First-principles data

formula, symmetry, method, remark, E_f [eV atom⁻¹], experiment
ordered Si0.5Sn0.5, "Pmna, no. 53", LDA, doubtful: it includes the strain energy of another functional's geometry, 0.1, -
AuBi, Fddd, r2SCAN+SOC, doubtful: it includes the strain energy of another functional's geometry, 0.1, -
Sr2Pt2Al3GaSi2, "C2, no. 5", PET-OMat-S (machine-learned potential), -, -0.8, -
Ti4RuFe3, "P4/mmm, no. 123", SevenNet-0 (machine-learned potential), -, -0.5, -
Sr5CaO6, "C2/m, no. 12", HSE06, -, -2.8, -
NbCoTe2, P3m1, LDA, -, -0.5, -
ordered In0.75Al0.25Sb, "C2/m, no. 12", SevenNet-l3i5 (machine-learned potential), -, 0.0, -
ordered HgS0.6Se0.4, "C2, no. 5", r2SCAN, doubtful: it includes the strain energy of another functional's geometry, -0.2, -
Sc2Zr3TiNb2C8, "C2/m, no. 12", PET-OMAD-S (machine-learned potential), -, -0.8, -
Nb2Ru3In, P4/mmm, PET-OMAD-S (machine-learned potential), -, -0.2, -
FeBi2SnO6, "P21/c, no. 14", PBEsol, -, -1.3, -
ordered Ge1.5Si1.5C4, "R3m, no. 160", HSE06, doubtful: it includes the strain energy of another functional's geometry, 0.3, -
Ti2Mo6Al, C2/m, r2SCAN+rVV10, doubtful: it includes the strain energy of another functional's geometry, -0.1, -
SrPdAuSn2, "P4/nmm, no. 129", LDA, doubtful: it includes the strain energy of another functional's geometry, -0.7, -
Hf2W2C3Si, "P63/mmc, no. 194", MACE-MPA-0 (machine-learned potential), -, -0.4, -
TaMoB, Cmcm, PBEsol, -, -0.6, -
tetragonal CaCl2, -, PET-OMAD-S (machine-learned potential), -, -2.4, "CaCl2 (CaCl2 type, Pnnm): formation enthalpy = -796 kJ/mol"
PtPdGe2, "Pmn21, no. 31", LAK, doubtful: it includes the strain energy of another functional's geometry, -0.4, -
AgAuSn, "F-43m, no. 216", r2SCAN, -, 0.0, -
Zn6Cd2SeTe7, "Pmm2, no. 25", PBEsol, -, -0.4, -
Pb6Sn2Te5S3, "Cm, no. 8", PBEsol, -, -0.4, -
Y6P5As, "C2/m, no. 12", r2SCAN+SOC, doubtful: it includes the strain energy of another functional's geometry, -1.9, -
Nb2RhCo2, "P4/mbm, no. 127", PBEsol, -, -0.3, -
Ca3Nb3Ir6Al2Zn, "F222, no. 22", r2SCAN, -, -0.6, -
Ti4Fe5Ga, P4/mmm, r2SCAN, -, -0.2, -
La3InGe, Fmmm, LDA, -, -0.6, -
TaWN, P4/nmm, r2SCAN, -, -0.8, -
FeSeS, "P213, no. 198", r2SCAN, -, -0.4, -
TaSn3Te5SSe2, "Pm, no. 6", LDA, doubtful: it includes the strain energy of another functional's geometry, -0.3, -
LiBi3O4At2, Amm2, PBEsol, -, -1.3, -
TaTi3Ru4, "Im-3m, no. 229", PBEsol, -, -0.7, -
Ti3Mo3Ge2Si, "P-62m, no. 189", optPBE-vdW, doubtful: it includes the strain energy of another functional's geometry, -0.5, -